Si(110) with a monolayer of H (one on each outermost Si atom), etch step (*Si)(*SiH)2Si• + FNO(g) → (*Si)(*SiH)2SiF + NO(g) (the dangling bond taking F from FNO), simulation cell of 1.25 nm²
functional: r2SCAN+rVV10
remark: other bonds change too
change in the cell's outward dipole (at the transition state, from the surface before the step): -0.21 e Å
Hirshfeld charge of the reacting Si atom (at the transition state): 0.13 e
Hirshfeld charge of the reacting F atom (at the transition state): -0.21 e
Hirshfeld charge of the reacting N atom (at the transition state): 0.08 e

β-Si3N4(0001) with 6.0 NH2 and 6.0 NH per nm², reaction N-H* + TiBr4 → N-TiBr3* + HBr (first ligand exchange), 1.50 nm² cell
functional: r2SCAN+rVV10
change in the cell's outward dipole (after the step, with any gaseous product gone, from the surface before the step): -0.76 e Å

Si0.5Ge0.5(100)-(2×1), with one Cl on each dimer atom, etch step (*Ge)GeCl3 + H(g) → *Ge• + GeHCl3(g) (H• breaking the last Ge-Ge back bond; once the site has reacted with 2 Cl2), at a site with one Ge that starts bonded to Cl at 2.17, Cl at 2.17, Cl at 2.19 and Ge at 2.57 Å, whose 2.57 Å bond breaks, 1.22 nm² cell
functional: r2SCAN+rVV10
remark: includes the strain of a crowded layer; one random arrangement of the alloy
change in the cell's outward dipole (at the transition state, from the surface before the step): 0.11 e Å
Hirshfeld charge of the reacting H atom (at the transition state): 0.01 e

hydroxylated m-HfO2(-111) surface with 2.3 nm⁻² terminal and 2.3 nm⁻² bridging OH, reaction O-H* + SnBr4 → O-SnBr3* + HBr (first ligand exchange), in-plane supercell area of 1.31 nm²
functional: r2SCAN+rVV10
change in the cell's outward dipole (after the step, with any gaseous product gone, from the surface before the step): -0.41 e Å

α-cristobalite SiO2(101) surface with 4.9 single silanol groups/nm², reaction O-Zr(NEtMe)3* + NH2 → O-Zr(NEtMe)2(NMeCHMe)* + NH3 (hydrogen abstraction by a radical; following O-H* + Zr(NEtMe)4 → O-Zr(NEtMe)3* + HNEtMe; the grafted Zr is bonded to one O and one OH of the surface), in-plane supercell area of 1.63 nm²
functional: r2SCAN+rVV10
change in the cell's outward dipole (after the step, with any gaseous product gone, from the surface before the step): -0.13 e Å

clean AlAs(001) c(4×4)β, reaction PH2C(CH3)3(g) → PHC(CH3)3* + H* (dissociative adsorption) at the two atoms of one dimer (bare As and bare As), central dimer of the block, 1.28 nm² supercell
functional: r2SCAN+rVV10
remark: other bonds change too
change in the cell's outward dipole (with the products adsorbed, from the surface before the step): 0.53 e Å

Ge(100)-(2×1), with one H on each dimer atom, etch step (*Ge)2GeCl2 → the surface without it + GeCl2(g) (GeCl2 leaving; once the site has reacted with 1 HCl), 1.28 nm² cell
functional: r2SCAN+rVV10
remark: the saddle may be that of another motion
change in the cell's outward dipole (at the transition state, from the surface before the step): -0.27 e Å

hydroxylated α-Al2O3(0001) surface with 15.3 nm⁻² of bridging OH, reaction O-AlMeCl* + H2O2 → O-AlCl(OMe)* + H2O (oxidant's insertion; following O-H* + AlMe2Cl → O-AlMeCl* + CH4; the grafted Al is bonded to one O and two OH of the surface), in-plane supercell area of 1.37 nm²
functional: r2SCAN+rVV10
remark: a structure isn't fully relaxed
change in the cell's outward dipole (at the transition state, from the surface before the step): -0.01 e Å